Task: estimate the r2SCAN+rVV10 result for Cd2S5Sn3 (space group R3m).
Answer: volume 25.4 Å3/atom

Task: estimate the r²SCAN result for MgS3Se2Zn4 (space group R3m).
Answer: hole effective mass (harmonic mean over directions) 0.427 m_0, polycrystalline shear modulus in the Voigt-Reuss-Hill approximation 29.52 GPa, E_VRH 77.45 GPa, C11 116.2 GPa and C12 48.24 GPa

Task: estimate the PBEsol result for CrMn5Mo4Ni2 (space group C2/m).
Answer: elastic-constant Debye temperature TD 556.3 K

Task: estimate the PBEsol result for UNi4In (space group F-43m) (+0.5% uniaxial strain along [110]).
Answer: net spin moment 0.04 μB/atom

Task: estimate the PBEsol result for CuIn2Pd (space group P-6m2).
Answer: formation energy from the elements -0.10 eV per atom

Q: What does PET-MAD-S 1.6+D3(BJ) (machine-learned potential) give for N2OTaY (space group P4mm) (under 5 GPa)?
A: The volume is 12.9 Å3/atom.

Q: What does vdW-DF give for hafnium dioxide (HfO2) (space group Pa-3) (at the lattice parameters of PtO2) (remark: doubtful)?
A: The hole effective mass (harmonic mean over directions) is 0.978 m_0.

Task: estimate the HSE06 result for Al3Pu (space group R-3m) (+3.6% strain applied along the [11-20] axis) (remark: not the ground state).
Answer: computed energy gap 0.00 eV

Q: What does HSE06+D3 give for CS2 (space group P42/mnm)?
A: The ρ is 1.359 g/cm³, the average distance from each atom to its closest neighbor is 1.541 Å, the unit-cell parameter a is 5.441 Å, the c-axis length is 6.283 Å and the average first-shell bond length around the S site is 1.541 Å.
In experiments on CS2 (Cmce), the density is 1.554 g/cm³.

Task: estimate the MACE-MPA-0 (machine-learned potential) result for TaW6 (space group C2/m).
Answer: volume 16.3 Å3/atom

Task: estimate the LDA result for C4H21NO6 (space group P21/m) (under 1 GPa) (remark: doubtful: the cell isn't fully relaxed).
Answer: electron band mass 1.99 m_0

Task: estimate the BEEF-vdW result for Ag2BaCuIn (space group I4mm) (+1.5% strain applied along the [001] axis).
Answer: electronic density of states near the Fermi level (within about 0.2 eV) 0.516 states/eV per atom

Task: estimate the HSE06 result for AgCo (space group P4/nmm) (at the lattice parameters of CoPt).
Answer: net spin moment 0.99 μB/atom

Q: What does LDA give for C3H5Br5NNb (space group Pna21)?
A: The computed energy gap is 1.59 eV.

Q: What does HSE06+BSE give for Hf2O8SiTi (space group P2/m) (under 6 GPa)?
A: The binding energy of the first direct exciton is 0.529 eV and the index of refraction at 589 nm (excitons included) is 2.200.

Task: estimate the r²SCAN result for Cu2Ga2HfZr (space group P-6m2) (ordered P-6m2 structure with 75% unlike-atom pairs).
Answer: volume 16.3 Å3/atom

Task: estimate the HSE12 result for purple plague (gold dialuminide) (space group Fm-3m) (+2% strain applied along the [110] axis).
Answer: electronic density of states near the Fermi level (within about 0.2 eV) 0.246 states/eV per atom and mean magnitude of the group velocity on the Fermi surface 13.30 10⁵ m/s

Q: What does r²SCAN give for Bi3Cu3SeTe5 (space group Cm) (remark: doubtful: the cells may differ in a second way, such as a distortion that only some of them made, so their differences needn't come from the stated change)?
A: The volume is 28.8 Å3/atom.

Q: What does PBEsol give for Ta2MoPd9 (space group P4/mmm)?
A: The net spin moment is 0.32 μB/atom.

Q: What does HSEsol give for CdCs2F4 (space group I4/mmm) (at the lattice parameters of Cs2MnF4)?
A: The C44 is 7.15 GPa, the ν_VRH is 0.371, the longitudinal sound velocity vl (polycrystalline) is 3.813 km s⁻¹, the isotropic aggregate VS is 1.728 km s⁻¹ and the elastic-constant Debye temperature TD is 216.8 K.

Task: estimate the rSCAN result for MoS2Te2Ti (space group P-6m2).
Answer: electronic density of states near the Fermi level (within about 0.2 eV) 0.508 states/eV per atom

Task: estimate the HSE06+D3 result for S (space group P3221) (+1.5% uniaxial strain along [0001]).
Answer: computed minimum direct energy gap 3.472 eV, E_strained − E_unstrained 2.357 meV atom⁻¹ and tension-positive uniaxial stress 1.990 GPa

Task: estimate the TM result for Al2AsGa2N2P (space group Amm2) (ordered Amm2 structure with 67% unlike-atom pairs) (remark: doubtful: it includes the strain energy of another functional's geometry).
Answer: ΔE relative to the Cm configuration -4.001 meV atom⁻¹

Task: estimate the LDA result for F2HTl (space group R-3m) (remark: without LO-TO splitting).
Answer: ω_max(Γ) 1638 cm^-1